Simulation summary

crystal & space group & case & method & remark & result \\
\hline
Co2FeSi & Pm-3m & - & DFT-PBEsol & - & volume per atom 10.6 A^3/atom \\
HfNb5C4 & C2/m & (100) surface, 19.9 Å film & DFT-PBEsol & - & computed VBM–CBM gap 0.00 eV \\
MgCdZn5O7 & R3m & neutral Cu interstitial, 42-atom cell & hybrid DFT (HSE06) & - & computed largest gap near EF 0.926 eV; computed ε(lowest unoccupied) − ε(highest occupied) 0.000 eV \\
Sr2PtZn & P21/m & (100) surface, 11.5 Å film & r²SCAN+SOC & - & work function 3.05 eV \\
In2PAs & Pmm2 & neutral In vacancy (site 3 of 5), 32-atom cell & hybrid DFT (HSE06) & doubtful: the moment doesn't fit the electron count, so bands are partly filled on this k-mesh & computed ε(lowest unoccupied) − ε(highest occupied) 0.000 eV; total spin magnetic moment of the cell 1.5 μ_B; maximum local spin moment 0.332 μ_B \\
Co6PdNi & P3m1 & (11-20) surface, 3.8 Å film & hybrid DFT (HSE06) & doubtful: it includes the strain energy of another functional's geometry & surface energy per unit area 1.49 J/m² \\
Cd6S5Te(1 0 0) slab & C2 & film 12.6 angstroms in thickness & DFT (r2SCAN) & - & average nearest-neighbor distance 2.528 angstrom; film thickness measured between the outermost atomic centers 10.90 angstrom; closest atom–atom distance 2.465 angstrom \\
InAl3BAs5 & R3m & - & PET-OMAD-S (machine-learned potential) & - & bulk modulus B 70 GPa \\